We ran DFT-PBEsol on HfZrTi6O16 [Pmmm] and found that its average electron effective mass is 0.98 mₑ.
When Li4SiGeO6 [Cm] is calculated with DFT-PBE, the average electron effective mass is 0.58 mₑ.
When monoclinic Si2GeO6 [#5] is calculated with BLYP+D3, the average electron effective mass is 0.56 mₑ.
When cubic Zn3MgSe4 [#215] is calculated with rev-vdW-DF2, the average electron effective mass is 0.10 mₑ.
We ran DFT-PBE on rhombohedral AlInS3 [#161] and found that its average electron effective mass is 0.14 mₑ.
We ran GLLB-SC on hexagonal WS2 [#194] and found that its average electron effective mass is 0.52 mₑ.